Computed values

With DD-PBE0 on HSE06 geometries, we obtain for an As atom occupying a Zr lattice site (As_Zr) in monoclinic zirconia [#14] (charge -2, spin 1/2, about C1 symmetry, nucleus: O with 3 Zr at 2.05 to 2.16 Å, 2.91 Å from the atom with the most spin) (remark: this charge is never the stable one) an isotropic ¹⁷O HFCC of -11.5 MHz, an anisotropic part b of the ¹⁷O hyperfine interaction (A∥ = a_iso + 2b) of -1.15 MHz, a ¹⁷O NQCC of -0.87 MHz and a Voronoi atomic spin population ρ of 0.014 electrons.
Calculations on AlH2I(ads) → AlHI(ads) + H(ads) on IrAl(110) with mixed Al/Ir termination with optB88-vdW//rev-vdW-DF2 (remark: the same calculation in rev-vdW-DF2 missed its lab check; a bond is so stretched that an adsorbate may be little more than its pieces) yield a barrier height from the adsorbed reactant to the transition state of 0.11 eV.
Calculations on CH3CCC(CH3)O on the Ru/Si-terminated CsCl-type RuSi(110) surface with r²SCAN+rVV10//rev-vdW-DF2 (remark: the same calculation in rev-vdW-DF2 missed its lab check) yield an adsorbate binding energy (negative = attractive) of -2.72 eV and an energy of formation from CH4(g), H2O(g) and H2(g) of 5.58 eV.
With rev-vdW-DF2, we obtain for the elementary step (CH3)3CNH2* + O* → CH3C(CH2)(CH3)NH2* + OH* on Mo(110) (remark: not checked against measurements) a reaction energy with each species adsorbed separately of 0.55 eV.
With PBE0-D3(BJ)/SMD//B3LYP-D4, we obtain for the etch reaction of GeH2(GeH3)-GeH3 with NH4⁺/HF2⁻ (germanium cluster model, Ge-Ge bond breaking, aqueous) (direct mechanism with no adduct intermediate, 3 additional explicit waters, preformed etchant complex at 1 mol/L) (remark: this method missed its lab check; ωB97M-V's barriers for Ge and SiGe are far above those from measured etch rates) an overall free-energy barrier ΔG‡ (25 °C, largest climb from the reactants or any earlier minimum) of 158.3 kJ mol⁻¹ and a log10 of the Eyring rate constant per bond (s⁻¹) at 25 °C and 1 M preassociated etchant of -14.9.
With scalar-relativistic CCSD(T), we obtain for the H + Ba system (two neutral atoms in free space) (lowest electronic state found, classical scattering, repulsive part of the potential, vs. center-of-mass energy) (remark: not checked against measurements; less sure, as one determinant describes the pair poorly) a transport cross-section σ_tr at E = 1000 eV of 0.225 Å² and a transport cross-section σ_tr at E = 3000 eV of 0.0729 Å².
With LAK on r²SCAN geometries, we obtain for an In atom (bonded to 6 O at 2.06 to 2.47 Å) in amorphous indium gallium zinc oxide with an atomic ratio of In:Ga:Zn = 1:2:1 (defect-free, melt-quenched sample 3) (remark: such values missed their lab check, which had only other elements; a learned potential made the glass) a ¹¹⁵In quadrupole coupling C_Q (eQV_zz/h) of 266 MHz.
With r2SCAN meta-GGA, we obtain for the rocksalt-TiN(001)/fcc-Al(111) interface (bottom-up layer order, 10:12 surface-cell ratio, up to 3% applied strain, close-packed rows parallel) (remark: an idealized interface) an interlayer spacing (between the lower TiN and the upper Al) of 2.06 Å, a shortest N–Al distance across the interface between the lower TiN and upper Al slabs of 1.99 Å and a shortest Ti–Al distance across the interface between the lower TiN and upper Al slabs of 2.89 Å.
Calculations on a freestanding 1.88 nm thick membrane with (110) surface orientation, made of CoSi2 (cobalt disilicide) [#225] (number of atomic layers N = 10) with RPBE on rescaled r²SCAN geometries (remark: this method missed its lab check on elements' work functions) yield a work function of 4.75 eV.
Calculations on CaRh2Ge2 [#139] with DFT (PBEsol) (remark: not checked against measurements) yield a combined area of the spin-up and spin-down Fermi surfaces of 17.1 Å⁻², a mean Fermi velocity v_F of 6.77 ×10⁵ m/s and a N(E_F) of 0.292 states/(eV atom).
Calculations on Hf2Ge [#140] (at the r2SCAN equilibrium geometry) with r²SCAN+SOC + Boltzmann transport with a constant relaxation time (remark: the same calculation in r2SCAN missed its lab check on Hall coefficients for a constant mean free path; so anisotropic that a polycrystal's value can lie far from the mean) yield a low-field Hall coefficient R_0 for H ∥ a at T = 295 K of 3.05 ×10⁻¹⁰ m³/C, a low-field ordinary R_H (295 K, H ∥ c) of 20.6 ×10⁻¹⁰ m³/C and a direction-averaged ordinary low-field Hall coefficient R_H at 295 K (negative for electrons) of 8.90 ×10⁻¹⁰ m³/C.
Calculations on Sb-site N at the (111) ISF in InSb (indium antimonide) [#216] (in the q = 0 charge state) with r²SCAN (VASP) (remark: not checked against measurements; the reference site may not be converged; no larger than its uncertainty) yield a change in the fault energy per 1% of sites (of the Sb sites, estimated for a dilute random solution) of -0.2 mJ/m².